Simulation summary

Formula; Space group; System; Theory; Remark; Result
C6H10CdCl4N2; P21/c; n-type conduction; HSE06+SOC; -; "Seebeck coefficient at 600 K (doping 1e+18 per cm³) -587 μV/K; Seebeck coefficient at 600 K (doping 1e+19 per cm³) -389 μV/K; Seebeck coefficient at 600 K (doping 1e+20 per cm³) -196 μV/K; Seebeck coefficient at 600 K (doping 1e+21 per cm³) -23 μV/K"
lead zirconium oxide; P21/c; n-type conduction; r2SCAN+SOC; -; "Seebeck coefficient at 600 K (doping 1e+18 per cm³) -711 μV/K; Seebeck coefficient at 600 K (doping 1e+19 per cm³) -513 μV/K; Seebeck coefficient at 600 K (doping 1e+20 per cm³) -316 μV/K; Seebeck coefficient at 600 K (doping 1e+21 per cm³) -131 μV/K"
layered perovskite K2MgF4; -; n-type conduction; r2SCAN+SOC; -; "Seebeck coefficient at 600 K (doping 1e+18 per cm³) -512 μV/K; Seebeck coefficient at 600 K (doping 1e+19 per cm³) -315 μV/K; Seebeck coefficient at 600 K (doping 1e+20 per cm³) -137 μV/K"
GaH2P3O10·2H2O; P2/c; electrons; HSE06+SOC; -; "Seebeck coefficient at 600 K (doping 1e+18 per cm³) -496 μV/K; Seebeck coefficient at 600 K (doping 1e+19 per cm³) -300 μV/K; Seebeck coefficient at 600 K (doping 1e+20 per cm³) -126 μV/K"
Sr6Y2Al4O15; C2; holes; r2SCAN+SOC; The holes are so heavy that they may hop rather than move in bands, which the calculation assumes; "Seebeck coefficient at 600 K (doping 1e+18 per cm³) 798 μV/K; Seebeck coefficient at 600 K (doping 1e+19 per cm³) 600 μV/K; Seebeck coefficient at 600 K (doping 1e+20 per cm³) 402 μV/K; Seebeck coefficient at 600 K (doping 1e+21 per cm³) 210 μV/K"
bismuth metaphosphate; C2221; valence-band holes; r2SCAN+SOC; The holes are so heavy that they may hop rather than move in bands, which the calculation assumes; "Seebeck coefficient at 600 K (doping 1e+18 per cm³) 831 μV/K; Seebeck coefficient at 600 K (doping 1e+19 per cm³) 633 μV/K; Seebeck coefficient at 600 K (doping 1e+20 per cm³) 434 μV/K; Seebeck coefficient at 600 K (doping 1e+21 per cm³) 231 μV/K"
As; Cmce; electrons; HSE06+SOC; -; "Seebeck coefficient at 600 K (doping 1e+18 per cm³) -232 μV/K; Seebeck coefficient at 600 K (doping 1e+19 per cm³) -252 μV/K; Seebeck coefficient at 600 K (doping 1e+20 per cm³) -128 μV/K; Seebeck coefficient at 600 K (doping 1e+21 per cm³) -68 μV/K"
HfSeS; P3m1; n-type conduction; HSE06+SOC; -; "Seebeck coefficient at 600 K (doping 1e+18 per cm³) -700 μV/K; Seebeck coefficient at 600 K (doping 1e+19 per cm³) -502 μV/K; Seebeck coefficient at 600 K (doping 1e+20 per cm³) -307 μV/K; Seebeck coefficient at 600 K (doping 1e+21 per cm³) -132 μV/K"
Sn2IF3; Cmcm; n-type conduction; r2SCAN+SOC; -; "Seebeck coefficient at 600 K (doping 1e+18 per cm³) -675 μV/K; Seebeck coefficient at 600 K (doping 1e+19 per cm³) -477 μV/K; Seebeck coefficient at 600 K (doping 1e+20 per cm³) -284 μV/K; Seebeck coefficient at 600 K (doping 1e+21 per cm³) -115 μV/K"
Ca5Mo2N7; P-1; n-type conduction; r2SCAN+SOC; -; "Seebeck coefficient at 600 K (doping 1e+18 per cm³) -703 μV/K; Seebeck coefficient at 600 K (doping 1e+19 per cm³) -505 μV/K; Seebeck coefficient at 600 K (doping 1e+20 per cm³) -308 μV/K; Seebeck coefficient at 600 K (doping 1e+21 per cm³) -122 μV/K"
YPtGe2; Immm; holes; r2SCAN+SOC; The undoped crystal's own electrons and holes change the coefficient by 10 μV/K or more up to 10²¹ per cm³ at 300 K, up to 10²¹ at 600 K and up to 10²¹ at 900 K, and the second set's often at heavier doping and lower temperature too. Those values hang on the overlap, and on giving electrons and holes the same relaxation time. HSE06 gives these bands no gap; "Seebeck coefficient at 600 K (doping 1e+18 per cm³) 5 μV/K; Seebeck coefficient at 600 K (doping 1e+19 per cm³) 5 μV/K; Seebeck coefficient at 600 K (doping 1e+20 per cm³) 5 μV/K; Seebeck coefficient at 600 K (doping 1e+21 per cm³) 8 μV/K"
BiAsS3; Pnma; n-type conduction; r2SCAN+SOC; The undoped crystal's own electrons and holes change the coefficient by 10 μV/K or more up to 10¹⁸ per cm³ at 900 K, and the second set's often at heavier doping and lower temperature too. Those values hang on the gap, and on giving electrons and holes the same relaxation time. r2SCAN usually makes a gap too narrow. HSE06 gives these bands a gap of 1.29 eV; "Seebeck coefficient at 600 K (doping 1e+18 per cm³) -552 μV/K; Seebeck coefficient at 600 K (doping 1e+19 per cm³) -355 μV/K; Seebeck coefficient at 600 K (doping 1e+20 per cm³) -168 μV/K; Seebeck coefficient at 600 K (doping 1e+21 per cm³) -46 μV/K"
antifluorite Rb2S; Fm-3m; holes; HSE06+SOC; -; "Seebeck coefficient at 600 K (doping 1e+18 per cm³) 867 μV/K; Seebeck coefficient at 600 K (doping 1e+19 per cm³) 669 μV/K; Seebeck coefficient at 600 K (doping 1e+20 per cm³) 470 μV/K; Seebeck coefficient at 600 K (doping 1e+21 per cm³) 272 μV/K"
ScInO3; Pnma; valence-band holes; HSE06+SOC; -; "Seebeck coefficient at 600 K (doping 1e+18 per cm³) 679 μV/K; Seebeck coefficient at 600 K (doping 1e+19 per cm³) 481 μV/K; Seebeck coefficient at 600 K (doping 1e+20 per cm³) 287 μV/K; Seebeck coefficient at 600 K (doping 1e+21 per cm³) 124 μV/K"
dicalcium aluminate; Fmmm; valence-band holes; HSE06+SOC; -; "Seebeck coefficient at 600 K (doping 1e+18 per cm³) 646 μV/K; Seebeck coefficient at 600 K (doping 1e+19 per cm³) 447 μV/K; Seebeck coefficient at 600 K (doping 1e+20 per cm³) 249 μV/K; Seebeck coefficient at 600 K (doping 1e+21 per cm³) 70 μV/K"
Sb3O4Cl; P2/c; n-type conduction; r2SCAN+SOC; -; "Seebeck coefficient at 600 K (doping 1e+18 per cm³) -677 μV/K; Seebeck coefficient at 600 K (doping 1e+19 per cm³) -480 μV/K; Seebeck coefficient at 600 K (doping 1e+20 per cm³) -286 μV/K; Seebeck coefficient at 600 K (doping 1e+21 per cm³) -124 μV/K"
1T-hafnium ditelluride; -; valence-band holes; r2SCAN+SOC; The undoped crystal's own electrons and holes change the coefficient by 10 μV/K or more up to 10²⁰ per cm³ at 300 K, up to 10²⁰ at 600 K and up to 10²¹ at 900 K, and the second set's often at heavier doping and lower temperature too. Those values, of which some even have their sign reversed, hang on the overlap, and on giving electrons and holes the same relaxation time. r2SCAN can close a real gap. HSE06 gives these bands no gap; "Seebeck coefficient at 600 K (doping 1e+18 per cm³) -38 μV/K; Seebeck coefficient at 600 K (doping 1e+19 per cm³) -37 μV/K; Seebeck coefficient at 600 K (doping 1e+20 per cm³) -32 μV/K; Seebeck coefficient at 600 K (doping 1e+21 per cm³) 27 μV/K"
SrAl2Ge2; P-3m1; holes; r2SCAN+SOC; The undoped crystal's own electrons and holes change the coefficient by 10 μV/K or more up to 10²⁰ per cm³ at 300 K, up to 10²⁰ at 600 K and up to 10²⁰ at 900 K, and the second set's often at heavier doping and lower temperature too. Those values, of which some even have their sign reversed, hang on the overlap, and on giving electrons and holes the same relaxation time. r2SCAN can close a real gap. HSE06 gives these bands no gap; "Seebeck coefficient at 600 K (doping 1e+18 per cm³) -70 μV/K; Seebeck coefficient at 600 K (doping 1e+19 per cm³) -67 μV/K; Seebeck coefficient at 600 K (doping 1e+20 per cm³) -22 μV/K; Seebeck coefficient at 600 K (doping 1e+21 per cm³) 57 μV/K"
titanium(IV) oxysulfate; Pnma; n-type conduction; r2SCAN+SOC; -; "Seebeck coefficient at 600 K (doping 1e+18 per cm³) -732 μV/K; Seebeck coefficient at 600 K (doping 1e+19 per cm³) -533 μV/K; Seebeck coefficient at 600 K (doping 1e+20 per cm³) -334 μV/K; Seebeck coefficient at 600 K (doping 1e+21 per cm³) -127 μV/K"
Ge3TeSe2; P3m1; valence-band holes; r2SCAN+SOC; The undoped crystal's own electrons and holes change the coefficient by 10 μV/K or more up to 10¹⁸ per cm³ at 600 K and up to 10¹⁹ at 900 K, and the second set's often at heavier doping and lower temperature too. Those values, of which some even have their sign reversed, hang on the gap, and on giving electrons and holes the same relaxation time. r2SCAN usually makes a gap too narrow. HSE06 gives these bands a gap of 0.55 eV; "Seebeck coefficient at 600 K (doping 1e+18 per cm³) 189 μV/K; Seebeck coefficient at 600 K (doping 1e+19 per cm³) 364 μV/K; Seebeck coefficient at 600 K (doping 1e+20 per cm³) 193 μV/K; Seebeck coefficient at 600 K (doping 1e+21 per cm³) 78 μV/K"
orthorhombic bismuth triselenide; -; n-type conduction; HSE06+SOC; -; "Seebeck coefficient at 600 K (doping 1e+18 per cm³) -565 μV/K; Seebeck coefficient at 600 K (doping 1e+19 per cm³) -367 μV/K; Seebeck coefficient at 600 K (doping 1e+20 per cm³) -177 μV/K; Seebeck coefficient at 600 K (doping 1e+21 per cm³) -52 μV/K"
Ba3ScTe5; P63/mcm; n-type conduction; HSE06+SOC; -; "Seebeck coefficient at 600 K (doping 1e+18 per cm³) 1 μV/K; Seebeck coefficient at 600 K (doping 1e+19 per cm³) 1 μV/K; Seebeck coefficient at 600 K (doping 1e+20 per cm³) 3 μV/K; Seebeck coefficient at 600 K (doping 1e+21 per cm³) 13 μV/K"
La3SnO6; R-3; n-type conduction; HSE06+SOC; -; "Seebeck coefficient at 600 K (doping 1e+18 per cm³) -726 μV/K; Seebeck coefficient at 600 K (doping 1e+19 per cm³) -527 μV/K; Seebeck coefficient at 600 K (doping 1e+20 per cm³) -328 μV/K; Seebeck coefficient at 600 K (doping 1e+21 per cm³) -116 μV/K"
CaBi3O6; R-3; valence-band holes; HSE06+SOC; -; "Seebeck coefficient at 600 K (doping 1e+18 per cm³) 15 μV/K; Seebeck coefficient at 600 K (doping 1e+19 per cm³) 15 μV/K; Seebeck coefficient at 600 K (doping 1e+20 per cm³) 14 μV/K; Seebeck coefficient at 600 K (doping 1e+21 per cm³) 5 μV/K"
SrMgSn; Pnma; n-type conduction; HSE06+SOC; -; "Seebeck coefficient at 600 K (doping 1e+18 per cm³) -45 μV/K; Seebeck coefficient at 600 K (doping 1e+19 per cm³) -64 μV/K; Seebeck coefficient at 600 K (doping 1e+20 per cm³) -142 μV/K; Seebeck coefficient at 600 K (doping 1e+21 per cm³) -72 μV/K"
M′-type samarium tantalate; -; valence-band holes; r2SCAN+SOC; -; "Seebeck coefficient at 600 K (doping 1e+18 per cm³) 717 μV/K; Seebeck coefficient at 600 K (doping 1e+19 per cm³) 520 μV/K; Seebeck coefficient at 600 K (doping 1e+20 per cm³) 326 μV/K; Seebeck coefficient at 600 K (doping 1e+21 per cm³) 161 μV/K"
ZnPtTeO6; P-31c; holes; r2SCAN+SOC; -; "Seebeck coefficient at 600 K (doping 1e+18 per cm³) 829 μV/K; Seebeck coefficient at 600 K (doping 1e+19 per cm³) 631 μV/K; Seebeck coefficient at 600 K (doping 1e+20 per cm³) 432 μV/K; Seebeck coefficient at 600 K (doping 1e+21 per cm³) 232 μV/K"
LiSrAlF6; P-31c; holes; r2SCAN+SOC; The holes are so heavy that they may hop rather than move in bands, which the calculation assumes; "Seebeck coefficient at 600 K (doping 1e+18 per cm³) 940 μV/K; Seebeck coefficient at 600 K (doping 1e+19 per cm³) 742 μV/K; Seebeck coefficient at 600 K (doping 1e+20 per cm³) 544 μV/K; Seebeck coefficient at 600 K (doping 1e+21 per cm³) 346 μV/K"
tetragonal lanthanum vanadate; I41/amd; n-type conduction; r2SCAN+SOC; -; "Seebeck coefficient at 600 K (doping 1e+18 per cm³) -615 μV/K; Seebeck coefficient at 600 K (doping 1e+19 per cm³) -417 μV/K; Seebeck coefficient at 600 K (doping 1e+20 per cm³) -226 μV/K; Seebeck coefficient at 600 K (doping 1e+21 per cm³) -77 μV/K"
ZrBeSi; P63/mmc; valence-band holes; r2SCAN+SOC; The undoped crystal's own electrons and holes change the coefficient by 10 μV/K or more up to 10²¹ per cm³ at 300 K, up to 10²¹ at 600 K and up to 10²¹ at 900 K, and the second set's often at heavier doping and lower temperature too. Those values, of which some even have their sign reversed, hang on the overlap, and on giving electrons and holes the same relaxation time. HSE06 gives these bands no gap; "Seebeck coefficient at 600 K (doping 1e+18 per cm³) -15 μV/K; Seebeck coefficient at 600 K (doping 1e+19 per cm³) -14 μV/K; Seebeck coefficient at 600 K (doping 1e+20 per cm³) -9 μV/K; Seebeck coefficient at 600 K (doping 1e+21 per cm³) 36 μV/K"
SrSnS2; P21/c; electrons; HSE06+SOC; -; "Seebeck coefficient at 600 K (doping 1e+18 per cm³) -576 μV/K; Seebeck coefficient at 600 K (doping 1e+19 per cm³) -379 μV/K; Seebeck coefficient at 600 K (doping 1e+20 per cm³) -193 μV/K; Seebeck coefficient at 600 K (doping 1e+21 per cm³) -60 μV/K"
β-trilithium arsenate; -; valence-band holes; r2SCAN+SOC; -; "Seebeck coefficient at 600 K (doping 1e+18 per cm³) 834 μV/K; Seebeck coefficient at 600 K (doping 1e+19 per cm³) 636 μV/K; Seebeck coefficient at 600 K (doping 1e+20 per cm³) 439 μV/K; Seebeck coefficient at 600 K (doping 1e+21 per cm³) 249 μV/K"